First-principles data

compound, symmetry, case, functional, remark, result
W, Im-3m, "free-standing 1.79 nm thick (110) film, 8 atomic layers", r2SCAN meta-GGA, not checked against measurements, formation energy per atom relative to the parent bulk crystal at 0 K 0.392 eV atom⁻¹; excess energy per unit nominal surface area at 0 K 3.53 J/m2
Al, Fm-3m, "free-standing 0.4 nm thick (100) film, 2 atomic layers", PBEsol on rescaled r²SCAN geometries, not checked against measurements, formation energy per atom relative to the parent bulk crystal at 0 K 0.580 eV atom⁻¹; excess energy per unit nominal surface area at 0 K 1.15 J/m2
TaAs, I41md, "free-standing [110] NW (diameter 1.28 nm), modeled as a periodic Ta18As18 cell of 36 atoms", r2SCAN meta-GGA, not checked against measurements; partly reconstructed from the ideal cut, formation energy per atom relative to the parent bulk crystal at 0 K 0.528 eV atom⁻¹; excess energy per unit nominal surface area at 0 K 1.56 J/m2
CoSi2, Fm-3m, "freestanding 1.88 nm (110) film, 10 monolayers", RPBE on rescaled r²SCAN geometries, not checked against measurements, formation energy per atom relative to the parent bulk crystal at 0 K 0.130 eV atom⁻¹; excess energy per unit nominal surface area at 0 K 1.53 J/m2
Co, Fm-3m, "freestanding 0.8 nm (111) film, 4 monolayers", RPBE on rescaled PBEsol geometries, not checked against measurements, formation energy per atom relative to the parent bulk crystal at 0 K 0.308 eV atom⁻¹; excess energy per unit nominal surface area at 0 K 1.81 J/m2
CoSi, P213, "freestanding 0.22 nm (100) film, 4 atomic planes, top and bottom Co/Si-terminated and truncated 0.87 Å above the next Co/Si plane", RPBE on rescaled r²SCAN geometries, not checked against measurements; the relaxation wasn't fully converged, formation energy per atom relative to the parent bulk crystal at 0 K 1.040 eV atom⁻¹; excess energy per unit nominal surface area at 0 K 1.68 J/m2
Ta, Im-3m, "free-standing [100] NW (diameter 0.46 nm), 3 atoms per unit cell", PBEsol on rescaled r²SCAN geometries, not checked against measurements, formation energy per atom relative to the parent bulk crystal at 0 K 2.951 eV atom⁻¹; excess energy per unit nominal surface area at 0 K 3.03 J/m2
NiAl, Pm-3m, "freestanding 2.23 nm (110) film, 11 monolayers", r2SCAN meta-GGA, not checked against measurements, formation energy per atom relative to the parent bulk crystal at 0 K 0.117 eV atom⁻¹; excess energy per unit nominal surface area at 0 K 1.78 J/m2
Al3Ti, I4/mmm, "freestanding 1.14 nm (112) film, D022 structure, 5 atomic layers", r2SCAN meta-GGA, "not checked against measurements; magnetic here, unlike the bulk, perhaps spuriously", formation energy per atom relative to the parent bulk crystal at 0 K 0.278 eV atom⁻¹; excess energy per unit nominal surface area at 0 K 1.63 J/m2
Ag, Fm-3m, "free-standing 1.85 nm thick (100) film, 9 atomic layers", RPBE on rescaled r²SCAN geometries, not checked against measurements, formation energy per atom relative to the parent bulk crystal at 0 K 0.075 eV atom⁻¹; excess energy per unit nominal surface area at 0 K 0.61 J/m2
RuSi, Pm-3m, "freestanding 0.42 nm (111) film, 5 atomic planes, top and bottom surfaces terminated by silicon", RPBE on rescaled r²SCAN geometries, not checked against measurements, energy ΔE above the bulk crystal at T = 0 K with diamond-phase Si as the reservoir for atoms in excess of stoichiometry 0.495 eV atom⁻¹; excess energy per unit nominal surface area at 0 K with diamond-structure silicon as the reference for surplus atoms 1.32 J/m2
Mo, Im-3m, "freestanding 1.12 nm (110) film, 5 monolayers", RPBE on rescaled r²SCAN geometries, not checked against measurements, formation energy per atom relative to the parent bulk crystal at 0 K 0.471 eV atom⁻¹; excess energy per unit nominal surface area at 0 K 2.65 J/m2
Cu, Fm-3m, "freestanding 3.93 nm (100) film, 22 monolayers", r2SCAN meta-GGA, not checked against measurements, formation energy per atom relative to the parent bulk crystal at 0 K 0.062 eV atom⁻¹; excess energy per unit nominal surface area at 0 K 1.70 J/m2
PtAl, P213, "free-standing 1.58 nm diameter [100] nanowire, 66 atoms per repeat, as Al33Pt33", PBEsol on rescaled r²SCAN geometries, not checked against measurements, formation energy per atom relative to the parent bulk crystal at 0 K 0.445 eV atom⁻¹; excess energy per unit nominal surface area at 0 K 1.95 J/m2
TiAl, P4/mmm, "free-standing [100] NW (diameter 0.85 nm), indices of the four-atom cell, 14 atoms per repeat, as Al7Ti7", r2SCAN meta-GGA, "not checked against measurements; magnetic here, unlike the bulk, perhaps spuriously", formation energy per atom relative to the parent bulk crystal at 0 K 1.049 eV atom⁻¹; excess energy per unit nominal surface area at 0 K 2.22 J/m2
Ir, Fm-3m, "freestanding 2.31 nm (100) film, 12 monolayers", r2SCAN meta-GGA, not checked against measurements, formation energy per atom relative to the parent bulk crystal at 0 K 0.241 eV atom⁻¹; excess energy per unit nominal surface area at 0 K 3.12 J/m2